DFT results

1. La4Ru4SnGeSi2 in No. 107: r2SCAN aggregate shear-wave velocity VS 2.229 km s⁻¹, Debye temperature (elastic) 261.2 K